formula, space group, theory, modulus of the Ni atomic spin moment with SO coupling [Bohr magnetons], modulus of the Pt atomic spin moment with SO coupling [Bohr magnetons], total spin magnetization with SOC [μB per formula unit]
Ni2PtCu, I4/mmm, DFT (r2SCAN), 0.75, 0.29, 1.67